Calculated properties

r2SCAN+U gives Mg14ZnCoO16 (P4/mmm) a rms displacement at 298 K (Mg, c) of 0.064 Å, a rms displacement at 298 K (Mg, perpendicular to c) of 0.063 Å, a rms displacement at 298 K (Zn, c) of 0.065 Å, a rms displacement at 298 K (Zn, perpendicular to c) of 0.067 Å, a rms displacement at 298 K (Co, c) of 0.059 Å and a rms displacement at 298 K (Co, perpendicular to c) of 0.060 Å.
r2SCAN+U predicts that Ca<sub>2</sub>CrO<sub>4</sub>Cl (No. 57) has a rms displacement at 298 K (Ca, a) of 0.093 Å, a rms displacement at 298 K (Ca, b) of 0.086 Å, a rms displacement at 298 K (Ca, c) of 0.099 Å, a rms displacement at 298 K (Cr, a) of 0.070 Å, a rms displacement at 298 K (Cr, b) of 0.074 Å and a rms displacement at 298 K (Cr, c) of 0.074 Å.
r2SCAN+U predicts that Fe4MgNiO8 (C2/m, No. 12) has a rms displacement at 298 K (Fe, a) of 0.064 Å, a rms displacement at 298 K (Fe, b) of 0.062 Å, a rms displacement at 298 K (Fe, c) of 0.065 Å, a rms displacement at 298 K (O, a) of 0.070 Å, a rms displacement at 298 K (O, b) of 0.070 Å and a rms displacement at 298 K (O, c) of 0.070 Å.
r2SCAN+rVV10 gives FeIn2S4 (I-42m) a rms displacement at 298 K (Fe, c) of 0.104 Å, a rms displacement at 298 K (Fe, perpendicular to c) of 0.126 Å, a rms displacement at 298 K (In, c) of 0.122 Å, a rms displacement at 298 K (In, perpendicular to c) of 0.107 Å, a rms displacement at 298 K (S, c) of 0.111 Å and a rms displacement at 298 K (S, perpendicular to c) of 0.118 Å.